MACE-MPA-0 (machine-learned potential) predicts that Sr₂NbPbO₆ (space group P4/mmm) (remark: without LO-TO splitting) has a highest-frequency Γ mode without LO–TO splitting of 620 cm⁻¹. PBE predicts that marcasite-type ruthenium diantimonide (+2.4% (001) biaxial strain, out-of-plane dimension fixed) (remark: without LO-TO splitting) has a highest-frequency Γ mode without LO–TO splitting of 208 cm⁻¹.